First-principles data

1. WMoO6 (space group R3m, #160), -1.5% biaxial strain in the (0001) plane: DFT (PBEsol) (remark: doubtful) hole effective mass (harmonic mean over directions) 1.684 mₑ
2. GaAl3B2N6 (space group P3m1, #156), at 10 GPa: DFT (PBEsol) hole effective mass (harmonic mean over directions) 0.858 mₑ
3. MgZnSe2 (space group Pmc21, #26): rSCAN hole effective mass (harmonic mean over directions) 0.453 mₑ
4. Ba2ScBiO6 (space group R-3, #148), on the lattice of Pb2ScBiO6: WC (remark: doubtful) hole effective mass (harmonic mean over directions) 1.218 mₑ
5. Mg2SnS4 (space group Cmc21, #36): MVS (remark: doubtful) hole effective mass (harmonic mean over directions) 0.879 mₑ
6. Cs2Li4MoO6 (space group P-3m1, #164): DFT (r2SCAN) hole effective mass (harmonic mean over directions) 2.097 mₑ
7. ZrTeBrI (space group R3m): r2SCAN+rVV10+SOC hole effective mass (harmonic mean over directions) 0.908 mₑ
8. hexagonal CdSe, +2.25% shear strain between [11-20] and [0001]: DFT (r2SCAN) hole effective mass (harmonic mean over directions) 0.299 mₑ, strain-induced change in total energy 0.587 meV atom⁻¹, shear stress τ 0.289 GPa; vs measured: unstrained CdSe (P63mc): hole mass 0.6 m_e (density-of-states)
9. monoclinic AlNbO4 (space group C2/m, #12), -1.6% uniaxial strain along [010]: r2SCAN+rVV10 hole effective mass (harmonic mean over directions) 2.899 mₑ
10. ZrSnSe2S2 (space group P-4, #81), at 3 GPa: DFT (LDA) (remark: doubtful) hole effective mass (harmonic mean over directions) 1.049 mₑ
11. C10H6Cl2N2S2 (space group P-1, #2), at 1 GPa: HSE06+D3 (remark: doubtful) hole effective mass (harmonic mean over directions) 5.187 mₑ
12. cubic WSnO4: optB86b-vdW hole effective mass (harmonic mean over directions) 4.698 mₑ
13. NaCu2VS4 (space group P-42m, #111), -1.2% uniaxial strain along [110]: DFT (LDA) (remark: doubtful) hole effective mass (harmonic mean over directions) 0.791 mₑ
14. Zn3InAlS6 (space group R3, #146): DFT (LDA) hole effective mass (harmonic mean over directions) 0.690 mₑ
15. Sc5Ga3N8 (space group C222, #21): DFT (PBEsol) hole effective mass (harmonic mean over directions) 0.459 mₑ, median optical transition energy 5.079 eV
16. RbIBr2 (space group R-3m, #166), +1.2% uniaxial strain along [0001]: DFT (LDA) hole effective mass (harmonic mean over directions) 1.576 mₑ, strain-induced change in total energy 0.194 meV atom⁻¹, axial stress under uniaxial loading (tensile positive) 0.102 GPa
17. Mg4Ge4Te3SSe4 (space group P1, #1): DFT (r2SCAN) (remark: doubtful) hole effective mass (harmonic mean over directions) 0.824 mₑ
18. Mg3ZnPb2S4Se2 (space group P1, #1), on the lattice of Mg3ZnCd2S4Se2: AM05 hole effective mass (harmonic mean over directions) 0.922 mₑ
19. NaLi2Rh3S6 (space group R-3, #148), +0.8% uniaxial strain along [0001]: vdW-DF-cx hole effective mass (harmonic mean over directions) 1.324 mₑ
20. SnPt2O6 (space group C2/m), +4.5% shear strain between [001] and [010]: r2SCAN+D3(BJ) hole effective mass (harmonic mean over directions) 2.221 mₑ, strain-induced change in total energy 4.975 meV atom⁻¹, shear stress τ 2.896 GPa
21. InGaAl3Sb5 (space group Cm, #8), +0.8% biaxial strain in the (001) plane: r2SCAN+rVV10 hole effective mass (harmonic mean over directions) 0.148 mₑ
22. Mg4Cd4Te3SSe4 (space group P1), on the lattice of Mg4Pb4Te3SSe4: DFT (PBEsol) (remark: doubtful) hole effective mass (harmonic mean over directions) 0.350 mₑ
23. AuCN (space group P6mm, #183): MGGAC hole effective mass (harmonic mean over directions) 1.584 mₑ, median optical transition energy 5.535 eV
24. Be2Zn2STe3 (space group R3m, #160): DFT (LDA) hole effective mass (harmonic mean over directions) 0.278 mₑ